DFT results

- 3C-silicon carbide, Be substituting for Si, q = -2, no scattering by free electrons or holes: r²SCAN + T-matrix and Boltzmann transport (remark: this method missed its lab check on dopants that give free carriers; the defect's scattering is probably a little low; the change in the bonds probably reaches beyond the atoms calculated) phononic thermal conductivity at 300 K with 1 × 10¹⁷ defects per cubic centimeter 505 W m⁻¹ K⁻¹, 300 K lattice thermal conductivity at a defect density of 1E18 cm-3 503 W m⁻¹ K⁻¹, lattice thermal conductivity at 300 K for a defect concentration of 1 × 10¹⁹ cm⁻³ 488 W m⁻¹ K⁻¹, lattice thermal conductivity at 300 K for a defect concentration of 1 × 10²⁰ cm⁻³ 394 W m⁻¹ K⁻¹, lattice thermal conductivity κ<sub>L</sub> (300 K, 1e21 defects/cm³) 214 W m⁻¹ K⁻¹